At the an optimally tuned hybrid (PBE-based) level, ordered BeTe0.5Se0.5 (space group #122) shows a tuned percentage of short-range HF exchange of 36.0 % and a spread of the Wannier function used for tuning of 2.91 Å².
At the r2SCAN meta-GGA level, a (100)-oriented surface of O27 Pt8 Y8 (space group #8) (remark: may be polar) shows a surface energy of 1.53 J/m2.